alpha-SnS (space group Pnma) by rev-vdW-DF2 => energy of formation -0.5 eV/atom; vs observed: formation enthalpy -100 kJ/mol (298 K)
LiAgSiS3 (space group Cc) by HSE => volume 21 Å³/atom
orthorhombic BaCuNaSe<sub>2</sub> (space group Fddd) by r²SCAN => volume 24 Å³/atom
monoclinic Hf<sub>20</sub>N<sub>40</sub>Zn<sub>19</sub> (space group Cm) by r²SCAN => shear modulus 86 GPa, Young's modulus 224 GPa